Within HSE06 on r²SCAN geometries, β-Ga$_2$O$_3$ (C2/m) with substitutional Ti_Ga at a concentration of 1.6×10²¹ cm⁻³ (4.17% of Ga sites) (periodic array of neutral dopants, site beside 6 O, at the undoped r2SCAN lattice, site symmetry m, no spin-orbit coupling) (remark: not checked against measurements) is found to have a CBM weight on Ti of 0.6 % and an energy of the minority-spin conduction band edge relative to the majority-spin edge of 0.005 eV.

β-Ga2O3 (C2/m) with Ti on 8.33% of the Ga sites (3.2×10²¹ cm⁻³) (periodic array of neutral dopants, site beside 6 O, at the undoped r2SCAN lattice, no spin-orbit coupling) was studied in TASK on r²SCAN geometries (remark: not checked against measurements), where its CBM weight on Ti equals 2.6 % and its energy of the minority-spin conduction band edge relative to the majority-spin edge equals 0.023 eV.